Calculated properties

TiW2SnS8 [C2/m] was studied in GFN1-xTB (tight binding), where its volume equals 18.5 Å³ per atom.
The (11-20) surface of In2AsSb [R-3m] (6.2 Å film) was studied in PBE, where its work function equals 4.09 eV.
A (11-20) slab of Ga3P2As [P3m1, #156] (5.9 Å film) was studied in PBE, where its ionization potential equals 5.27 eV.
A neutral In vacancy (site 2 of 3) in In3GaO6 [R3] (40-atom cell, from the pure elements) was studied in PBE, where its formation energy equals 8.03 eV.
Within RPBE, a (0001) slab of ReRu3 intermetallic [P63/mmc, #194] (4.3 Å film) is found to have a density of states within about 0.2 eV of the Fermi level of 1.237 states/eV per atom.
Within HSE06@PBE, the (100) surface of ZrGe2SiO8 [Cmmm] (9.3 Å film) is found to have a computed band gap of 2.73 eV.
Within PBE+D3(BJ), a two-dimensional structure of Al2SeS [R3m, #160] (3 layers) (remark: doubtful) is found to have an ionization potential of 5.61 eV.
Li2TaNbO6 (lithium tantalum niobium oxide) [C2, #5] was studied in PBEsol, where its density equals 5.349 g/cm³, its mean distance to the nearest neighbour equals 1.979 Å, its lattice constant a equals 5.039 Å, its lattice constant b equals 9.595 Å, its lattice constant c equals 5.045 Å and its β of the conventional cell equals 102.4 °.
The (10-11) surface of GaAlO3 [R-3] (12.1 Å film) was studied in PBEsol, where its surface energy equals 1.94 J/m².
Within RPBE, Sb_Mg in MgZn2O3 (magnesium zinc oxide) [P-3m1, #164] (under +3% of biaxial strain in the (0001) plane ({111} on the underlying cubic axes), 1 in 4) (remark: doubtful: it includes the strain energy of another functional's geometry) is found to have a substitution energy of 6.94 eV.
Hg_Ga in Pt6GaBi intermetallic [P4/mmm, #123] (1 in 4) was studied in PBE, where its substitution energy equals 1.60 eV.
A two-dimensional structure of InSbSe3 [R3m, #160] (1 layer) was studied in r²SCAN+D4, where its formation energy equals -0.43 eV per atom.
Within PET-MAD-S 1.6 (machine-learned potential), BaCaF2Cl2 [Imma, #74] (remark: doubtful: the cell and its end members may not have kept one structure) is found to have an energy of mixing from CaFCl and BaFCl in the P4/nmm structure of 42.40 meV/atom.
Within HSE06@PBE, a two-dimensional structure of InGaSeTe [P3m1, #156] (3 layers) is found to have a computed smallest direct gap of 0.926 eV.
A sheet of BiVC2 [P3m1] (1 layer) was studied in vdW-DF-cx (remark: doubtful: it includes the strain energy of another functional's geometry), where its formation energy equals 0.86 eV per atom.
A (100) slab of PNbS4 [I-4, #82] (11.3 Å film) was studied in PBE (remark: doubtful: it includes the strain energy of another functional's geometry), where its surface energy equals -0.18 J/m².
Within PBE, KP2 (potassium phosphide) [Fd-3m, #227] is found to have a volume of 20.5 Å³ per atom.
A (001) slab of TiGe2O6 [C2, #5] (11.6 Å film) was studied in PBEsol, where its surface energy equals 0.71 J/m².
Within PBE+D3(BJ), neutral Te_Se in VSeTe [P-6m2, #187] (24-atom cell) is found to have a density of states within about 0.4 eV of the Fermi level of 0.641 states/eV per atom, a spin polarisation near the Fermi level of -21.80 %, a net spin moment of the cell of 6.403 μB and a largest spin moment on one atom of 0.851 μB.
Neutral H_i in Cu3Au-type Ag3In (32-atom cell) was studied in LAK (remark: doubtful: the k-mesh, or the interpolation on it, may be too coarse), where its density of states within about 0.4 eV of the Fermi level equals 0.263 states/eV per atom.
potassium fluoride (KF) [Fm-3m, #225] was studied in r2SCAN, where its lattice constant a equals 5.318 Å, its density equals 2.565 g/cm³, its mean distance to the nearest neighbour equals 2.659 Å and its mean distance from K to its 6 nearest neighbours equals 2.659 Å. In the lab, it shows a = 5.33 Å and a density of 2.5 g/cm³ (given as relative density).
A (100) slab of rhodium dioxide (RhO2) [P42/mnm, #136] (8.9 Å film) was studied in PBEsol, where its surface energy equals 1.78 J/m².
Within PBEsol, the (100) surface of NiPt [C2/m] (13.1 Å film) is found to have a density of states within about 0.2 eV of the Fermi level of 1.667 states/eV per atom, a spin polarisation near the Fermi level of -67.58 % and a largest spin moment on one atom of 0.827 μB.
vacancy-ordered double perovskite Rb2TeBr6 [Fm-3m] was studied in PET-OMAD-S (machine-learned potential), where its formation energy equals -1.18 eV per atom.
Within PBEsol, a (110) slab of NiMg intermetallic [Pm-3m, #221] (12.8 Å film) is found to have a surface energy of 1.32 J/m².
Within HSEsol, TiGeO4 [P63mc, #186] (remark: doubtful: it includes the strain energy of another functional's geometry) is found to have an energy of mixing from TiO2 and GeO2 in the P63/mmc structure of -53.26 meV/atom.
A (100) slab of BiSi2NbO8 [I-4m2, #119] (6.9 Å film) was studied in MACE-MPA-0+D3(BJ) (machine-learned potential), where its surface energy equals 0.74 J/m².
Within PBE, a (100) slab of CuBiSCl2 [Cmcm, #63] (4.0 Å film) is found to have a mean distance to the nearest neighbour of 2.468 Å, a distance between the film's outermost nuclei of 3.485 Å and a shortest distance between two atoms of 2.203 Å.
WMoGeSi3 [P4mm, #99] was studied in PBEsol, where its volume equals 13.7 Å³ per atom.
Within PBE, MgCoF4 (magnesium cobalt fluoride) [Cmmm, #65] is found to have a net magnetic moment of 0.50 μB per atom.
Within r2SCAN, the (11-20) surface of TaNbC2 [P-6m2] (7.5 Å film) (remark: doubtful: it includes the strain energy of another functional's geometry) is found to have a surface energy of 2.65 J/m².
Within HSE06@PBE, a (11-20) slab of Sr2OS [R-3m, #166] (4.0 Å film) is found to have an electron affinity of 1.75 eV.